Q: What does r²SCAN+D3(BJ) give for a sheet of Ta3NbS8 (space group P-3m1) (2 layers)?
A: The work function Φ is 5.27 eV.